Computed values

Au3NbSe4 (P-43m, No. 215) by DFT (PBEsol) -> lowest optical-branch frequency at the BZ center (negative for an imaginary mode) 34.52 cm-1
HfAuCu (P4/nmm, No. 129) by HSE06 hybrid DFT -> lowest optical-branch frequency at the BZ center (negative for an imaginary mode) 75.96 cm-1